Computed values

At the PBE level, half-Heusler MnPtSn (space group F-43m, cubic) (at 12 GPa) shows a softest optical mode frequency at q = 0 (negative if unstable) of 187.6 1/cm. At the PBEsol level, Ge2 Si3 Sn1 (space group Imm2, orthorhombic) shows a compression modulus of 73 GPa.